[PBE] GeSiN2O (Cm), -1.5% biaxial strain in the (001) plane: length of lattice vector a = 10.12 Å, cell length b = 2.961 Å, lattice parameter c = 4.846 Å, calculated density = 3.717 g/cm^3, average nearest-neighbor distance ⟨dNN⟩ = 1.708 Å, shortest N–neighbor distance in the first coordination shell = 1.745 Å
[EAM (force field)] CuAg2Co (Ama2), +2% strain along [010], no Poisson relaxation: elastic strain energy = 3.120 meV atom⁻¹, axial stress under uniaxial loading (tensile positive) = 3.276 GPa
[vdW-DF-cx] Sc2AlAs3 (P-6m2): density of states within about 0.2 eV of the Fermi energy = 0.187 states/eV per atom
[LDA] indium bismuthide (InBi) (P4/nmm), ε_biax = +1.5% in the (001) plane, all other strains zero: computed energy band gap = 0.00 eV
[PBEsol] Hf2Se3Te, sheet, +0.8% biaxial strain in its plane: vacuum work function = 4.96 eV
[PBE+D4] MgZnAs2O7 (C2/m), C2 order with 67% unlike pairs (remark: doubtful: it includes the strain energy of another functional's geometry): formation energy = -1.62 eV/atom
[HSE06@PBE] AlBa3As3 (Cmce), under +2.25% shear between [010] and [001]: computed energy band gap = 1.28 eV
[LDA+SOC] B2NP (P-6m2): computed energy band gap = 0.00 eV
[LAK] manganese silicon nitride (MnSiN2) (Pna21), (010) biaxial strain, ε = +1%: largest single-site spin moment (m_max) = 4.301 Bohr magnetons
[GFN1-xTB (tight binding)] 4H-silicon carbide, relaxed from P63mc: Debye temperature ΘD from the average sound velocity = 994.6 K [observed: Debye temperature = 1300 K (4H, 300 K)]
[PBE] Ta3PbC2Ge2 (Cmm2): density of states within about 0.2 eV of the Fermi energy = 0.633 states/eV per atom
[LDA] hcp cobalt (P63/mmc), at 20 GPa: magnetic moment = 1.48 μ_B/atom [observed: Co (hexagonal, P63/mmc) at ambient pressure: saturation moment per atom = 1.71 μB (low temperature)]
[GFN1-xTB (tight binding)] Sn3Ge3Si4 (Imm2), +0.75% uniaxial strain along [010]: elastic strain energy = 0.330 meV atom⁻¹, axial stress under uniaxial loading (tensile positive) = 0.566 GPa
[PBE] ordered TaAs0.5P0.5 (P-6m2): softest optical mode frequency at q = 0 (negative if unstable) = 149.7 1/cm
[PBE] Ag2CuSn (Fm-3m) (remark: doubtful: it includes the strain energy of another functional's geometry): formation energy = 0.12 eV/atom
[PBEsol] MgCd2SnS4 (P3m1), on the lattice of MgCd2ZnS4: computed smallest valence-to-conduction band gap at the same k-point = 1.144 eV